We ran RPBE//r2SCAN+rVV10 on the etch step (*O)3SiF + SF4(g) → (*O)2SiF2 + *OSF3 (SF4 breaking the Si-O back bond) on a-SiO₂ surface with OH coverage of 4.1 nm⁻² (at the Si atom initially bonded to one F (1.58 Å) and three O (1.60, 1.61, 1.63 Å), 1.60 Å bond cleaved, 1.45 nm² surface cell) (remark: r2SCAN+rVV10 missed its lab check on barriers; one patch of a glass that a learned potential made; one site of one small amorphous model; the reference surface relaxed to a lower form; the surface is metastable, as it has a lower form) and found that its energy barrier from the adsorbed reactants to the transition state is 1.38 eV, its saddle-point energy relative to the separated-reactant asymptote is 1.45 eV and its Ea (reverse) is 0.26 eV.